Simulation summary

Sc10Ge3As3 [P-62m, hexagonal] was studied in r²SCAN, where its L* equals 72, its CIE a* equals 2, its b* equals -1 and its chroma C* equals 2.
Within r²SCAN+rVV10, RbLuTe2 (rubidium lutetium telluride) [P6_3/mmc, hexagonal] is found to have a shortest Lu–Te distance of 3.04 Å and a shortest Rb–Te distance of 3.60 Å.
Within r²SCAN, Pd8Ga2P (palladium gallium phosphide) [P4/mmm, tetragonal] is found to have a plasma energy ħω_p of 3.57 eV, a √⟨v_F²⟩ of 4.96 ×10⁵ m/s, a product of electrical resistivity ρ and carrier mean free path λ of 20.7 ×10⁻¹⁶ Ω m², a lowest free-carrier plasma energy of 3.05 eV, a Drude plasma energy (maximum over directions) of 3.81 eV and an electrical resistivity times electron mean free path (ρ·λ) for transport along the best axis of 18.4 ×10⁻¹⁶ Ω m².
Within r²SCAN+rVV10, Rb2MoSe4 (rubidium molybdenum selenide) [Pnma, orthorhombic] is found to have an average electron effective mass of 0.98 m0.
the Sc-Pd-Au compound Sc2Pd3Au2 [C2/m, monoclinic] was studied in r²SCAN, where its shear elastic modulus equals 53.1 GPa, its Young's modulus (Y) equals 142 GPa, its lateral contraction ratio ν equals 0.33, its crystal density equals 11.3 g/cc, its inverse volume compressibility equals 143 GPa and its universal anisotropy index (5G_V/G_R + K_V/K_R − 6) equals 0.74.
the La-Cu-Al compound La3Cu2Al7 [R-3m, rhombohedral] was studied in r²SCAN, where its elastic stiffness constant C11 equals 146 GPa, its elastic stiffness constant C12 equals 39.2 GPa, its elastic stiffness constant C13 equals 54.7 GPa, its elastic stiffness constant C33 equals 143 GPa, its elastic stiffness constant C44 equals 66.3 GPa and its elastic stiffness constant C14 equals -8.4 GPa.
the Ca-Rh-Cu compound Ca3RhCu [Pmmn, orthorhombic] was studied in r²SCAN, where its n(Rh 4d) per atom summed over filled states equals 9.0, its centroid of the occupied Rh 4d PDOS (E_F = 0) equals -1.82 eV, its n(Cu 3d) per atom summed over filled states equals 9.9 and its centroid of the occupied Cu 3d PDOS (E_F = 0) equals -2.92 eV.
Within r²SCAN, La2C2Te [C2/c, monoclinic] is found to have an interband ε_2 at 0.5 eV of 44, an interband ε_2 at 0.75 eV of 33, an interband ε_2 at 1 eV of 13, an interband ε_2 at 1.25 eV of 8.5, an interband ε_2 at 1.5 eV of 6.7 and an interband ε_2 at 2 eV of 8.8.